Simulation summary

The reaction O-[C4H12NSi]* + HfCl4 → O-HfCl3* + [C4H12NSi]Cl at a full inhibitor layer of bis(dimethylamino)dimethylsilane (bound by SiMe2(NMe2)2 + H* → SiC4H12N* + C2H7N; 1.8 per nm²) on amorphous Al2O3 with 7.2 OH per nm² (1.11 nm² cell) was studied in optB88-vdW//r²SCAN+rVV10 (remark: not checked against measurements; an unconfirmed saddle; one patch of a glass that a learned potential made; the slab has a lower form), where its TS energy relative to separated reactants equals 0.65 eV and its activation barrier relative to the adsorbed state equals 1.91 eV. The reaction Ru(chd)(CO)3 → Ru(chd)(CO)2* + CO* (Ru(chd)(CO)3 = tricarbonyl(1,3-cyclohexadiene)ruthenium) at a full inhibitor layer of 3-hexyne (bound by hexyne → C6H9* + ½ H2; 3.2 per nm²) on bare Ru(0001) (1.57 nm² cell) was studied in r²SCAN+rVV10 (remark: not checked against measurements; a higher saddle may lie on the way; from a constrained structure, not a true saddle), where its TS energy relative to separated reactants equals 0.97 eV, its activation barrier relative to the adsorbed state equals 1.50 eV and its ΔE‡ shift of the TS level by the inhibitor (inhibited − uninhibited, best site on each) equals 5.03 eV. Within ωB97M-V//r²SCAN+rVV10, the reaction [C11H19O2]* + Ru(tmm)(CO)3 → [C11H19O2]Ru(tmm)(CO)2* + CO (Ru(tmm)(CO)3 = tricarbonyl(trimethylenemethane)ruthenium) at a full inhibitor layer of 2,2,6,6-tetramethyl-3,5-heptanedione (enol) (bound by Hthd + OH* → C11H19O2* + H2O; 1.4 per nm²) on amorphous SiO$_2$ with 4.1 OH/nm² (surface cell area 1.45 nm²) (remark: not checked against measurements; an unconfirmed saddle; one patch of a glass that a learned potential made; the reference layer relaxed to a lower form; the slab has a lower form) is found to have a TS energy relative to separated reactants of 1.80 eV and an activation barrier relative to the adsorbed state of 2.39 eV. Within r²SCAN+rVV10, the reaction [C5H7O2]* + Ti(NMe2)4 → NMe2* + [C5H7O2]Ti(NMe2)3 (Ti(NMe2)4 = tetrakis(dimethylamido)titanium) at a full inhibitor layer of acetylacetone (enol) (bound by Hacac + NH2* → C5H7O2* + NH3; 3.4 per nm²) on amorphous Si$_3$N$_4$, surface groups: 4.3 NH$_2$/nm² + 4.3 NH/nm² (surface cell area 1.16 nm²) (remark: not checked against measurements; from a constrained structure, not a true saddle; its edge-sharing tetrahedra may be unusually reactive; one patch of a glass that a learned potential made; the slab has a lower form) is found to have a TS energy relative to separated reactants of 4.60 eV and an activation barrier relative to the adsorbed state of 5.34 eV. The reaction HfCp(NMe2)3 → Hf(C5H5)(NMe2)2* + NMe2* (HfCp(NMe2)3 = (cyclopentadienyl)tris(dimethylamido)hafnium) at a full inhibitor layer of butanoic acid (bound by nPrCOOH → C4H7O* + O* + ½ H2; 4.0 per nm²) on bare W(110) (1.48 nm² cell) was studied in optB88-vdW//r²SCAN+rVV10 (remark: not checked against measurements; from a constrained structure, not a true saddle), where its TS energy relative to separated reactants equals 2.13 eV, its activation barrier relative to the adsorbed state equals 3.45 eV and its ΔE‡ shift of the TS level by the inhibitor (inhibited − uninhibited, best site on each) equals 4.36 eV. The reaction [C4H11O3Si]* + Ru(tmm)(CO)3 → [C4H11O3Si]Ru(tmm)(CO)2* + CO (Ru(tmm)(CO)3 = tricarbonyl(trimethylenemethane)ruthenium) at a full inhibitor layer of butyltrihydroxysilane (bound by Si(nBu)(OH)3 → SiC4H11O3* + ½ H2; 5.6 per nm²) on clean TiN(100) surface (surface cell area 1.78 nm²) was studied in rev-vdW-DF2//r²SCAN+rVV10 (remark: not checked against measurements; from a constrained structure, not a true saddle), where its TS energy relative to separated reactants equals 8.10 eV. Within r²SCAN+rVV10, the reaction MoO2Cl2 → MoO2Cl* + Cl* at a full inhibitor layer of N,N-dimethylaniline (bound by PhNMe2 → C8H10N* + ½ H2; 2.0 per nm²), less one molecule per cell, on bare molybdenum(110) (surface cell area 1.54 nm²) (remark: not checked against measurements; a lower path may exist; its electronic state is in doubt; the top may be a constrained point on the way into the layer) is found to have a TS energy relative to separated reactants of -0.88 eV. Within HSE06-D3(BJ)//r²SCAN+rVV10, the reaction [C6H5N]H* + Hf(NEtMe)4 → [C6H5N]Hf(NEtMe)3* + HNEtMe (Hf(NEtMe)4 = tetrakis(ethylmethylamido)hafnium) at a full inhibitor layer of aniline (bound by aniline + OH* → C6H6N* + H2O; 4.2 per nm²), less one molecule per cell, on amorphous HfO$_2$ with 6.7 OH/nm² (surface cell area 1.19 nm²) (remark: not checked against measurements; one patch of a glass that a learned potential made) is found to have a TS energy relative to separated reactants of 0.12 eV, a reaction energy with the products still adsorbed, referenced to the separated reactants of 0.00 eV and an overall energy change of reaction from isolated reactants to isolated products of 0.11 eV.